PBE0 gives the Al–N complex (AlHf–NO) in baddeleyite-type hafnium(IV) oxide (remark: the host may rearrange around N_O(+3)) a binding energy for (Al$_{Hf}$–N$_{O}$)[2+] from Al$_{Hf}$[−] + N$_{O}$[3+] (positive if bound) of 2.97 eV.